Calculations on B₂NP (space group #156) (+3% (101̄0) biaxial strain, out-of-plane dimension fixed) with N12 yield a lowest optical phonon at the zone centre (negative if imaginary) of 290.5 cm⁻¹.
Calculations on MgYAuGa (space group #216) with HSE06 yield a bulk modulus of 76 GPa.
Calculations on Ta₃Cd (space group #65) with r2SCAN (remark: without LO-TO splitting) yield a highest zone-center phonon frequency of 164 cm⁻¹.
With LDA (VWN), we obtain for KBeSb (space group #187) a mean electron effective mass of 0.43 electron masses.
With LDA, we obtain for Cd4SSe3 (space group Pm) (+0.8% biaxial strain in the (001) plane) an energy relative to the unstrained cell of 0.697 meV/atom and a mean in-plane stress, positive in tension of 0.624 GPa.
With PBEsol, we obtain for FeAu₂Rh (space group #119) (at 4 GPa) a volume of 15 Å³ per atom.
With r2SCAN+rVV10, we obtain for LaNiPdAs2 (space group F222) a volume of 18 Å³ per atom.
Calculations on Al₂In₃Ga₃N₈ (space group #156) with PBEsol yield a theoretical band gap of 0.3 eV.
Calculations on Sc₂MnAgC (space group #123) (+1% [001] uniaxial strain) with r2SCAN yield a mean transverse strain of -0.185 %.
With HSE06, we obtain for CrPbS2 (space group R-3m) a formation energy of -0.8 eV per atom.
With optB88-vdW+SOC, we obtain for CoPd₅ (space group #189) a density of states within about 0.2 eV of the Fermi level of 1.428 states/eV per atom, a largest spin moment on one atom of 2.114 μB and a largest orbital moment on one atom, in size of 0.125 μB.
With LDA, we obtain for HfZrTi₂As₂ (space group #107) (at 2.5 GPa) a volume of 16 Å³ per atom.
With HSE06, we obtain for Ba2C2Te (space group C2/m) a mean electron effective mass of 0.47 electron masses.
With WC, we obtain for wurtzite BeO (space group #186) a theoretical band gap of 7.5 eV. When BeO (P63mc) is measured, the band gap is 10.5 eV (wurtzite, approximate value).
Calculations on stannite Ag₂CoSnS₄ (biaxial ε_∥ = +0.8%, (100) plane) with r2SCAN+rVV10 yield a net magnetic moment of 0.0 μB per atom.
With MEAM (force field), we obtain for fcc Ir (space group Fm-3m) (-2.25% uniaxial strain along [111]) an energy relative to the unstrained cell of 15.12 meV/atom and a uniaxial stress, positive in tension of -15.33 GPa.